Calculated properties

## Mo₈Ta₃ (space group C2/m)
PET-MAD-S 1.6 (machine-learned potential) results
volume: 16.3 Å³ per atom

## TiHf₃Te₈, Bi_Te defect (next to 3 Hf) in a sheet, 1 in every 24 substituted
hybrid DFT (HSE06) results
work function: 5.03 eV

## Cd₂Mg₂SeTe₃ (space group R3m)
DFT (LDA) results
calculated widest gap near the Fermi level: 0.531 eV
calculated gap between filled and empty levels: 0.531 eV

## Hf2NiAsP (space group P63/mmc)
HISS results
density of states within about 0.4 eV of the Fermi level: 0.164 states/eV per atom

## PdTa₃ (space group Pm3̄n), neutral V_Pd defect, palladium-rich, 32 atoms/cell
r2SCAN-L results
remark: doubtful: it includes the strain energy of another functional's geometry
formation energy: 3.68 eV

## ZnRh₂Ge(110) (space group Fm3̄m), t_film = 8.4 Å
DFT (PBEsol) results
work function: 4.97 eV

## InKS(001) (space group Cmcm), t_film = 9.0 Å
TM results
electron affinity: 2.59 eV

## AlRu₃Nb₂(110) (space group P4/mmm), t_film = 8.8 Å
DFT (r2SCAN) results
remark: doubtful
density of states within about 0.2 eV of the Fermi level: 0.479 states/eV per atom